Simulation summary

formula & symmetry & case & method & remark & result \\
\hline
SiCl₄ on the Si-terminated (10-12) surface of TaSi₂ precovered with 6.5 Br/nm² & - & surface cell area 1.53 nm² & rev-vdW-DF2 & - & net Bader charge on the adsorbate -0.01 e; work function change on adsorption -0.05 eV; highest harmonic wavenumber of the adsorbate 595 cm-1 \\
loss of one H atom from adsorbed CH₃OH to the Rh(100) surface, leaving CH₃O* and H* & - & - & r²SCAN+rVV10//rev-vdW-DF2 & the same calculation in rev-vdW-DF2 missed its lab check & activation barrier from the adsorbed reactant 0.46 eV; energy of the transition state relative to the gas-phase reactant -0.36 eV \\
gas-phase addition Mo((CH3)3CN)2Cl2 + BH3 → MoH(BH2NC(CH3)3)((CH3)3CN)Cl2 & - & - & PW6B95-D3(BJ)//ωB97X-D3(BJ) & not checked against measurements; a species has a lower, rearranged form & reaction enthalpy at 298 K -97.5 kJ/mol \\
amorphous 2:3:1 indium-gallium-zinc oxide & - & O atom (bonded to 1 In, 1 Ga and 1 Zn; 3.54 Å from the defect) at interstitial H (charge -1; as a hydroxyl; nearest metals Zn at 2.4 Å, Ga at 2.6 Å, In at 2.7 Å, In at 2.8 Å and Ga at 3.0 Å) & r²SCAN & not checked against measurements; a learned potential made the glass; it may ionize in a larger cell; metals trap two of the electrons, and in HSE06 such forms are almost never as stable as charge +1; without the cell's charged background, about 0.2 eV higher per unit of positive charge; with the core hole its sign may differ & initial-state O 1s binding-energy shift (relative to its element's mean in the defect-free film) -0.30 eV; initial-state O 1s binding-energy shift (relative to the same atom without the defect) -0.10 eV \\
atomic O adsorbed on Si-terminated MnP-type RhSi(011) (axes b < a < c) precovered with 15.2 Si per nm² & - & 1.58 nm² cell & RPBE//rev-vdW-DF2 & the same calculation in rev-vdW-DF2 missed its lab check on clean surfaces & formation energy (against H2O(g) and H2(g)) -0.91 eV; change in adsorption energy from the clean surface (positive if weaker) -1.34 eV \\
GaP & - & substitutional hafnium impurity at the gallium site, lowest-energy structure taken separately for each charge & DD-r²SCAN & not checked against measurements & lowest principal value of the elastic dipole (positive if it expands the crystal) (charge 0) 4.4 eV; middle principal value of the elastic dipole (positive if it expands the crystal) (charge 0) 7.8 eV; highest principal value of the elastic dipole (positive if it expands the crystal) (charge 0) 7.8 eV \\
W-O bond breaking by acid hydrolysis (H₃O⁺, aqueous) in the WO₂(OH)-OWO₂OH cluster model of WO₃ & - & microsolvated by 6 additional H2O, c(etchant) = 1 mol/L, bond hydrolysis & ωB97M-V/C-PCM//B3LYP-D4 & this method missed its lab check; includes the metal's uptake of water; the metal may hold too few waters; forms with a further bridge, which can be much lower, were left out & Gibbs energy of the reactant complex relative to the separated reactants (25 °C) -91.4 kJ/mol; Gibbs energy of the transition state relative to the separated reactants (W-O breaks, 25 °C) -27.2 kJ/mol; Gibbs energy of the product complex relative to the separated reactants (25 °C) -54.5 kJ/mol \\
the aqueous cleavage of the Si-N bond of SiF3-NHSiH3 (a cluster model of silicon nitride) by F⁻ & - & 4 further explicit waters, etchant at 1 mol/L, associative path & DLPNO-CCSD(T)/CBS//B3LYP-D4 plus ωB97M-V/SMD solvation & this method missed its lab check & Gibbs energy of the third intermediate relative to the separated reactants (adduct, 25 °C) -48.3 kJ/mol; Gibbs energy of the fourth transition state relative to the separated reactants (Si-N breaks, 25 °C) -29.5 kJ/mol; Gibbs energy of the product complex relative to the separated reactants (25 °C) -47.1 kJ/mol \\
reaction AlCpI2* → AlCpI* + I* on Al-terminated NiAl(100) & - & - & harmonic transition-state theory on rev-vdW-DF2 & this method missed its lab check on barriers & log10 of the reaction probability per collision from the gas (300 °C) 0.0 \\
MoP & P-6m2 & free-standing 3.02 nm thick (0001) film, 19 atomic layers, both faces Mo-terminated, with 5.5 N atoms/nm² adsorbed in an ordered layer on the top face, 300 K, current along [1-100] & PBEsol + non-self-consistent spin-orbit coupling on rescaled r²SCAN geometries & not checked against measurements & ballistic conductance per width (Fermi level shifted by -0.2 eV) 20.3 G₀/nm; ballistic conductance per width (Fermi level shifted by -0.1 eV) 20.2 G₀/nm; ballistic conductance per width (Fermi level shifted by +0.1 eV) 19.4 G₀/nm; ballistic conductance per width (Fermi level shifted by +0.2 eV) 18.9 G₀/nm \\
InP & - & substitutional carbon impurity at the phosphorus site paired with antisite phosphorus on the indium sublattice, charge state -1 & r²SCAN & such values missed their lab check, which had only other elements; one k-point can split like atoms by about 0.3 eV & initial-state P 2p binding-energy shift from the perfect crystal (one atom 5.4 Å from the defect's centre) -0.24 eV \\
alpha-GeSe & Pnma & substitutional cadmium impurity at the germanium site, using elemental reference phases for the atomic chemical potentials & rev-vdW-DF2 with HSE06 band edges & not checked against measurements & formation energy with Fermi level in mid gap 0.10 eV; most stable charge with Fermi level in mid gap 0.00 e \\
bare NiSi(010), in the setting Pnma, whose b is the shortest axis & - & N atom (bonded to 2 C and Hf) of intact adsorbed HfCp(NMe2)3, coverage 0.44 per nm² & RPBE ΔSCF on r²SCAN+rVV10 geometries & its lab check passed, but had no case like this; the thin slab distorts; the surface is metastable, as it has a lower form & core-level N 1s binding energy (from the Fermi level, calibrated to one measured line) 398.16 eV \\
Pbcn-phase Hf₀.₇₅Zr₀.₂₅O₂ with Ti substituting 6.25% of the cations & - & fully relaxed Hf₂₃Zr₇Ti₂O₆₄ supercell, one special quasi-random structure & HSE06 on r²SCAN+rVV10 geometries & not checked against measurements & energy relative to the polar Pca21 phase -15.7 meV per formula unit \\
Cu substituting for Al at the coincidence interface of NiAl(110) with Si-terminated 3C-SiC(111) & - & most open Al site substituted (one solute per 1.16 nm²), 10:14 commensurate cells, misorientation 10.9°, SiC strains 1.4% and -0.6% & r²SCAN & not checked against measurements; an idealized interface, with no sites tried inside the SiC & segregation energy from a substitutional site in bulk NiAl (negative if bound) -0.25 eV \\
amorphous oxide of In and Ga in the atomic ratio 1:2 & - & O atom (bonded to 1 In and 3 Ga; 3.11 Å from the defect) at interstitial H (charge +1; as a hydroxyl; nearest metals In at 2.5 Å, In at 2.5 Å, In at 2.7 Å, Ga at 2.7 Å and Ga at 2.7 Å) & LAK on r²SCAN geometries & such values missed their lab check; a learned potential made the glass & quadrupole coupling C_Q of ¹⁷O -2.07 MHz \\
bcc Mo Σ7(321)[-111] symmetric tilt GB with Mg solute & - & substitutional solute on the Mo site, 1.08 atoms nm⁻² & r²SCAN + Landauer transport & this method missed its lab check on pure metals' clean boundaries; may not be converged & specific resistance added to the clean boundary's 0.088 fΩ m²; specific resistance 0.854 fΩ m²; mean electron reflection probability 50.4 %; Landauer conductance per area 0.5906 ×10¹⁵ S/m² \\
wurtzite AlN with Ti on 8.33% of the cation sites and C on 8.33% of the anion sites & - & stress-free, one quasi-random Al44Ti4C4N44 cell, uniform polarization reversal through the layered hexagonal structure & r²SCAN & the same calculation in r2SCAN+rVV10 missed its lab check; real films switch at far lower fields & intrinsic coercive field from the path's steepest slope (forward) 25.2 MV/cm; intrinsic coercive field from the path's steepest slope (backward) 23.8 MV/cm \\
Au(CH₂N₅)(H₂O)(aq) + CH₂N₅⁻ = Au(CH₂N₅)₂⁻ + H₂O & - & ligand, in any protonation state: 5-aminotetrazolate & ωB97M-V/SMD//B3LYP-D4 with 12 explicit outer waters & this method missed its lab check; the method's mean absolute error on like measurements is 2.5 log units & log10 of the binding constant at 25 °C 7.9; standard Gibbs energy of reaction at 25 °C -45.2 kJ/mol \\
Ge-O bond breaking by F⁻(aq) in GeO₂ modeled as a Ge(OH)₃-OGe(OH)₃ cluster & - & 1 extra explicit H2O, etchant concentration 1 mol/L, stepwise via adduct & r²SCAN-D4/SMD//B3LYP-D4 & this method missed its lab check; with so few waters the separated reactants lie too high, so the etchant seems too reactive & Gibbs energy of the reactant complex relative to the separated reactants (25 °C) -46.3 kJ/mol; Gibbs energy of the first transition state relative to the separated reactants (Ge-F forms, 25 °C) -35.0 kJ/mol; Gibbs energy of the intermediate relative to the separated reactants (adduct, 25 °C) -54.7 kJ/mol; Gibbs energy of the second transition state relative to the separated reactants (Ge-O breaks, 25 °C) 1.3 kJ/mol; Gibbs energy of the product complex relative to the separated reactants (25 °C) -48.1 kJ/mol \\
GaN & - & substitutional sulfur impurity at the nitrogen site paired with a substitutional zinc impurity at the gallium site, charge 0, Cs symmetry, local vibrational mode: the 2nd highest of 3, in a phonon gap & r²SCAN & its lab check passed, but had no case like this & isotope shift of the harmonic wavenumber (³⁴S in place of ³²S at the defect's S) -9.3 cm-1 \\
NbB₂ & P6/mmm & H bound to the B vacancy, H adjacent to 1 B, relative to the vacancy-free host and H₂ gas, pure B as reservoir for the removed B & r²SCAN+rVV10 on rescaled r²SCAN geometries & not checked against measurements; the real crystal is probably full of vacancies, unlike this ideal one & solution energy (without zero-point energy) 1.00 eV; solution energy (with zero-point energy from r2SCAN) 1.07 eV \\
amorphous In-Ga-Zn oxide (In:Ga:Zn = 1:2:1) & - & Zn atom (bonded to 5 O; 3.99 Å from the defect) at interstitial H (charge +1; as a hydroxyl; nearest metals Ga at 2.5 Å, Ga at 2.5 Å, Zn at 2.9 Å, In at 3.0 Å and In at 4.0 Å) & r²SCAN & such values missed their lab check; a learned potential made the glass; includes a lasting rearrangement of the glass & quadrupole coupling C_Q of ⁶⁷Zn 15.0 MHz; field-gradient asymmetry η 0.56 \\
H_O in a-InGeO (In:Ge = 5:1) & - & - & r²SCAN & a learned potential made the glass; not checked against measurements; the RPA puts such levels lower in energy; some of its traps are shallow in r2SCAN, and may ionise in a larger cell & standard deviation over sites of the transition level (+1/-1) 0.32 eV; standard deviation over sites of the transition level (+1/-1, after any downhill hop at each charge) 0.29 eV \\
monoclinic HfO₂ & - & substitutional barium impurity at the hafnium site paired with a substitutional tungsten impurity at the hafnium site, charge -2, spin 1, about C1 symmetry, nucleus: Hf with 7 O at 2.06 to 2.27 Å, 3.41 Å from the atom with the most spin & r²SCAN on HSE06 geometries & - & net spin on the atom (in its Voronoi cell) 0.004 electrons \\
Si vacancy with added 3 H near the interface of HfO2/SiO2 on Si0.75Ge0.25(001) strained to Si & - & 3.1 Å into Si₀.₇₅Ge₀.₂₅ from interface 1 (top (001) face of Si₀.₇₅Ge₀.₂₅, in contact with SiO₂) & r²SCAN & one site in one model; the defect moves or rebonds away from this site; not checked against measurements & binding energy (positive if bound) relative to 3 separate atoms of interstitial H 6.6 Å into the Si0.75Ge0.25 (Fermi level at mid-gap of Si0.75Ge0.25) 6.65 eV; binding energy (positive if bound) relative to 3 separate atoms of interstitial H 6.6 Å into the Si0.75Ge0.25 (Fermi level at the CBM of Si0.75Ge0.25) 5.37 eV \\
bare β-Ga2O3(010) & - & ordered monolayer of the amine C4H11N (R-NH2 → RNH2*, R = butyl), 2.91 molecules per nm², 2 per cell & rev-vdW-DF2 & includes a rearrangement of the surface & number of gauche bonds in the tails 0 per cell; mean number of bonds to the surface 1 per molecule; mean bond length from the molecule's N to the surface's Ga 2.04 Å \\
t-HfO₂ (101) slab in vacuum (P42/nmc, 6 cation layers) & - & indexed on a 3.6 × 3.6 × 5.2 Å cell, with 2 H2O taken up on each face, doped with 2 La for Hf and 1 O vacancy per 45 Å² cell, dopants in the second cation layer at the face with the lower vacuum level before doping & LDA on r²SCAN+rVV10 geometries & the same calculation in r2SCAN+rVV10 missed its lab check; the doped film is only metastable with the dopants in the middle & segregation energy from the film's middle (negative if favorable) 0.160 eV per La \\
bare Cu(111) & - & surface Cu atom (bonded to 9 Cu, and to C of the adsorbate; 0.1 Å above the adsorbate-free surface's top heavy atom; one of 3 alike) beside the adsorbed product of the step AlMe3 → AlMe2* + Me*, coverage 1.14 per nm² & PBEsol ΔSCF on r²SCAN+rVV10 geometries & its lab check passed, but had no case like this; the product may have lower forms & core-level Cu 2p3/2 binding energy (from the Fermi level, calibrated to one measured line) 932.65 eV; core-level Cu 2p3/2 binding-energy shift (relative to the substrate's own line) -0.17 eV \\
the aqueous cleavage of the Si-N bond of Si(NHSiH3)2(NH2)-NHSiH3 (a cluster model of silicon nitride) by H3PO4 with H3O⁺ & - & 3 further explicit waters, etchant at 1 mol/L, its parts already together, associative path & PBE0-D3(BJ)/SMD//B3LYP-D4 & this method missed its lab check & Gibbs energy of the reactant complex relative to the separated reactants (25 °C) -37.3 kJ/mol; Gibbs energy of the first transition state relative to the separated reactants (Si-O forms, 25 °C) 7.1 kJ/mol; Gibbs energy of the first intermediate relative to the separated reactants (adduct, 25 °C) -25.2 kJ/mol; Gibbs energy of the second transition state relative to the separated reactants (H transfer, 25 °C) -23.7 kJ/mol; Gibbs energy of the second intermediate relative to the separated reactants (adduct, 25 °C) -48.3 kJ/mol; Gibbs energy of the third transition state relative to the separated reactants (Si-N breaks, 25 °C) -29.0 kJ/mol \\
C on Si's site near the interface of nitrided SiO2 on the polar faces of 4H-SiC & - & 3.2 Å into the 4H-SiC from interface 1, the Si face, (0001), of 4H-SiC against nitrided SiO2, at a site bonded to 4 C & HSE06 & one site in one model; this method missed its lab check & isotropic C-13 hyperfine coupling of the atom with the most spin (charge state +1) 59.3 MHz \\
alpha-Al2O3 & R-3c & Na on Al's site, net spin 1 μB at charge -1 and 0 μB at charge -2 & HSE06 & - & transition level above valence band (-1/-2) 1.52 eV; transition level below conduction band (-1/-2) 6.59 eV \\